* Al2ZnSiN4 (#6): DFT-LDA energy of formation -1.32 eV per atom
* Ir2Si (#189): DFT-LDA (remark: doubtful: it includes the strain energy of another functional's geometry) energy of formation -0.33 eV per atom
* Cu5Sr (#216): r2SCAN+SOC energy of formation 0.09 eV per atom
* Zn8Se5Te3 (P3m1): PET-OMAD-S (machine-learned potential) energy of formation -0.54 eV per atom
* Co2CsP2 (#139): revTPSS (remark: doubtful: it includes the strain energy of another functional's geometry) energy of formation -0.54 eV per atom
* SnCoO2 (#194): DFT-LDA energy of formation -1.20 eV per atom
* TlRb2SbO4 (#44): r2SCAN+D3(BJ)-ATM energy of formation -1.51 eV per atom
* CsO4Br (I41/amd): PBEsol+D3(BJ) energy of formation -0.55 eV per atom
* Ag2LaSrAs2 (#164): PET-MAD-S 1.6 (machine-learned potential) energy of formation -0.93 eV per atom
* RhSrSi3 (#107): PET-OMAD-S (machine-learned potential) energy of formation -0.68 eV per atom
* BeSr2As2 (#36): HSE06 hybrid DFT energy of formation -1.01 eV per atom
* GaLa3O (#221): r2SCAN meta-GGA energy of formation -1.53 eV per atom